Simulation summary

With vdW-DF2, we obtain for an Au atom occupying a Pd lattice site (site 3 of 5) in tetragonal Zr3Pd12In (P4/mmm, no. 123) (1 of 24 replaced) a density of electronic states g(E) within roughly 0.4 eV on either side of the Fermi level of 0.137 states/eV per atom. Calculations on tetragonal Mg4La5Al (110) (P4/mmm, no. 123) (10.9 Å thick film) with r2SCAN meta-GGA yield a surface energy of 0.82 J/m^2. With DFT (PBEsol), we obtain for Sr2IrO3 (Immm) a density of electronic states g(E) within roughly 0.2 eV on either side of the Fermi level of 0.246 states/eV per atom, a modulus of rigidity (Hill average) of 68.03 GPa, a Young's modulus (Voigt–Reuss–Hill average) of 172.1 GPa, a VRH Poisson's ratio of 0.264, an aggregate compressional wave velocity V_P of 5.229 km s⁻¹ and a polycrystalline shear wave velocity of 2.959 km s⁻¹. Calculations on MgTi4S8 (R-3m) with DFT (PBEsol) yield a density of electronic states g(E) within roughly 0.4 eV on either side of the Fermi level of 0.434 states/eV per atom. Calculations on a neutral vacancy on the Nb sublattice (site 3 of 3) in tetragonal Nb5Ru3 (P4/mmm, no. 123) (32 atoms per supercell) with r2SCAN meta-GGA yield a mean outward relaxation of the nearest neighbours around the defect of -0.034 angstrom and a maximum atomic displacement in the host lattice of 0.146 angstrom. With r2SCAN+SOC, we obtain for a Co atom occupying a Pt lattice site in rhombohedral Y8Pt3PSe4 (R-3m, no. 166) (1 of 6 replaced) a density of electronic states g(E) within roughly 0.4 eV on either side of the Fermi level of 0.582 states/eV per atom. Calculations on hexagonal Ti2NiAl3 (10-10) (P6_3/mmc, no. 194) (13.2 Å thick film) with HSE06 hybrid DFT (remark: doubtful: it includes the strain energy of another functional's geometry) yield a surface energy of 1.82 J/m^2. Calculations on P substituting for O (site 5 of 5) in H2CuSeO5 (P-1) (1 in 20) with DFT (PBEsol) (remark: doubtful: the moment doesn't fit the electron count, so bands are partly filled on this k-mesh) yield a calculated maximum bandgap in the neighbourhood of the Fermi energy of 0.775 eV and a calculated highest occupied to lowest unoccupied eigenvalue gap of 0.000 eV. With DFT (PBEsol), we obtain for hexagonal ScSe (11-20) (P-6m2, no. 187) (12.6 Å thick film) a workfunction of 3.30 eV. With r2SCAN meta-GGA, we obtain for orthorhombic Pb2SnS3 (Immm, no. 71) a calculated E_g of 0.20 eV. With RS-DDH, we obtain for a P atom occupying an O lattice site (5-fold site) in orthorhombic BaO3 (Aea2, no. 41) (16.7% P doping) a calculated maximum bandgap in the neighbourhood of the Fermi energy of 2.545 eV, a calculated highest occupied to lowest unoccupied eigenvalue gap of 2.545 eV, a net magnetic moment of the simulation cell (spin only) of 1 Bohr magnetons and a largest on-site spin moment of 0.120 Bohr magnetons. Calculations on a sheet of monoclinic ZrBrCl (P2_1/m, no. 11) (layer count 1) with HSE03 (remark: doubtful) yield an electron effective mass of 0.55 m₀. With PBEsol+SOC, we obtain for Cs2LiCrBr6 (P-3m1) a largest on-site spin moment of 2.915 Bohr magnetons and a largest magnitude of the atomic orbital moment μ_L of 0.023 Bohr magnetons. With optB88-vdW, we obtain for a neutral vacancy on the Pt sublattice in tetragonal Y5Pt2Ag (I4/mcm, no. 140) (32-site supercell, all Δμ = 0 relative to the elemental phases) (remark: doubtful: it includes the strain energy of another functional's geometry) a ΔE_f of 3.61 eV. Calculations on a neutral vacancy on the Se sublattice (site 2 of 4) in monoclinic MgPbSn4Se6 (P2/m, no. 10) (24-site supercell, all Δμ = 0 relative to the elemental phases) with WC (remark: doubtful: it includes the strain energy of another functional's geometry) yield a ΔE_f of 2.53 eV. Calculations on tetragonal InBi (101) (P4/nmm, no. 129) (6.9 Å thick film) with r2SCAN meta-GGA (remark: doubtful) yield a density of electronic states g(E) within roughly 0.2 eV on either side of the Fermi level of 0.163 states/eV per atom. Calculations on a Zn atom occupying a Co lattice site (next to 8 Co and 4 Rh) in tetragonal Rh4Co5 (I4/mmm, no. 139) (1 of 15 replaced) with r2SCAN meta-GGA yield a cell parameter a of 7.791 angstrom, a c-axis length of 3.722 angstrom, a doped-site bond distance d_avg, averaged over the 12 nearest neighbours of 2.601 angstrom and a lattice volume change on a per-atom basis of 0.452 %. With HSE06 hybrid DFT, we obtain for a neutral vacancy on the Ir sublattice in monoclinic La2Ir2Ni (C2/m, no. 12) (30-site supercell, all Δμ = 0 relative to the elemental phases) (remark: doubtful: it includes the strain energy of another functional's geometry) a ΔE_f of 1.99 eV. With PET-OMat-S (machine-learned potential), we obtain for orthorhombic La3In2 (Immm, no. 71) a mean atomic volume of 32.6 Å³ per atom. Calculations on a sheet of beta-TeI (C2/m) (1 layer) with r2SCAN+D3(BJ) yield a harmonic mean of the directional hole effective masses of 0.605 m₀. With PET-OMAD-S (machine-learned potential), we obtain for MgCd7Si4 (P-43m) a modulus of rigidity (Hill average) of 18.03 GPa, a Young's modulus (Voigt–Reuss–Hill average) of 49.36 GPa, a Γ-point frequency of the computational cell's topmost phonon branch of 267.1 cm-1, a mixing enthalpy with respect to Fm-3m Mg2Si and Fm-3m Cd2Si of -5.631 meV atom⁻¹, a VRH Poisson's ratio of 0.369 and an aggregate compressional wave velocity V_P of 3.811 km s⁻¹. Calculations on Fe2Zr2CSi2 (C2/m) with PET-OMat-S (machine-learned potential) yield a bulk modulus of 180 GPa. Calculations on tetragonal CuHg2BS4 (100) (I-4, no. 82) (5.4 Å thick film) with r2SCAN+rVV10 yield a conduction band minimum below the vacuum level of 3.65 eV. With MS2, we obtain for tetragonal KRbZrCl4Br2 (I-4, no. 82) (remark: doubtful: it includes the strain energy of another functional's geometry) a formation energy of -2.02 eV/atom.